Calculated properties

r2SCAN + T-matrix and Boltzmann transport predicts that a Fe interstitial defect in cubic BAs in F-43m (defect charge +1, spin moment 3 μB, concentration 1·10²⁰ cm⁻³, RTA solution at T = 300 K, neglecting scattering by free electrons and holes) (remark: this method missed its lab check on dopants that give free carriers; leaves out scattering by the defect's spin or reorientation; rough, as its electronic state depends on the k-points) has a phonon frequency (below which 50% of the heat is carried) of 2.3 THz and a phonon mean free path (below which 50% of the heat is carried) of 570 nm.

PBEsol (partly with r2SCAN force constants) + T-matrix and Boltzmann transport predicts that a Zr substitutional on Al in wurtzite AlN (defect charge -1, spin moment 2 μB, concentration 1·10²⁰ cm⁻³, RTA solution at T = 300 K, neglecting scattering by free electrons and holes) (remark: the same calculation in r2SCAN missed its lab check on dopants that give free carriers; the defect's scattering is probably a little low; leaves out scattering by the defect's spin or reorientation; from a small supercell, whose images affect the defect strongly) has a phonon frequency (below which 50% of the heat is carried) of 3.2 THz and a phonon mean free path (below which 50% of the heat is carried) of 98 nm.

PBEsol (partly with r2SCAN force constants) + T-matrix and Boltzmann transport gives a Ru interstitial defect in diamond cubic Si (neutral defect with 2 unpaired electrons, concentration 1 × 10²⁰ cm⁻³, T = 300 K, RTA) (remark: the same calculation in r2SCAN missed its lab check; leaves out scattering by the defect's spin or reorientation; from a small supercell, whose images affect the defect strongly) a phonon frequency (below which 50% of the heat is carried) of 1.3 THz and a phonon mean free path (below which 50% of the heat is carried) of 1200 nm.

r2SCAN + T-matrix and Boltzmann transport predicts that a B substitutional on O in bixbyite In2O3 in Ia-3 (RTA at 300 K, 1×10²⁰ cm⁻³ defects in the +5 charge state, B displaced on relaxation into an interstitial–vacancy-like pair, without phonon–carrier scattering) (remark: this method missed its lab check on dopants that give free carriers; the defect's scattering is probably a little low) has a phonon frequency (below which 50% of the heat is carried) of 1.2 THz and a phonon mean free path (below which 50% of the heat is carried) of 160 nm.

HSE06 (partly with r2SCAN force constants) + T-matrix and Boltzmann transport gives a Ge substitutional on Te in cubic ZnTe (BTE-RTA, T = 300 K, q = -2, n_def = 1e20 cm⁻³, carrier-phonon scattering not included) (remark: the same calculation in r2SCAN missed its lab check on dopants that give free carriers; the defect's scattering is probably a little low; the change in the bonds probably reaches beyond the atoms calculated) a phonon frequency (below which 50% of the heat is carried) of 0.92 THz and a phonon mean free path (below which 50% of the heat is carried) of 440 nm.

HSE06 (partly with r2SCAN force constants) + T-matrix and Boltzmann transport predicts that a C substitutional on O in wurtzite ZnO (charge state +3, 1 unpaired electron, off-center C, resembling a vacancy-interstitial pair, phonon-carrier scattering neglected, defect concentration 1×10²⁰ cm⁻³, 300 K, RTA) (remark: the same calculation in r2SCAN missed its lab check on dopants that give free carriers; the defect's scattering is probably a little low; leaves out scattering by the defect's spin or reorientation; rough, as an atom is too loosely held to be harmonic) has a phonon frequency (below which 50% of the heat is carried) of 3.4 THz and a phonon mean free path (below which 50% of the heat is carried) of 15 nm.

PBEsol (partly with r2SCAN force constants) + T-matrix and Boltzmann transport gives Ir at a substitutional site in cubic diamond (C) (BTE-RTA, T = 300 K, q = -1, n_def = 1e20 cm⁻³, carrier-phonon scattering not included) (remark: the same calculation in r2SCAN missed its lab check on dopants that give free carriers; from a small supercell, whose images affect the defect strongly; the force constants are rough) a phonon frequency (below which 50% of the heat is carried) of 14 THz and a phonon mean free path (below which 50% of the heat is carried) of 82 nm.

HSE06 (partly with r2SCAN force constants) + T-matrix and Boltzmann transport predicts that a B substitutional on O in MgO in Fm-3m (neutral defect with 3 unpaired electrons, concentration 1 × 10²⁰ cm⁻³, T = 300 K, RTA) (remark: the same calculation in r2SCAN missed its lab check; leaves out scattering by the defect's spin or reorientation) has a phonon frequency (below which 50% of the heat is carried) of 5.7 THz and a phonon mean free path (below which 50% of the heat is carried) of 41 nm.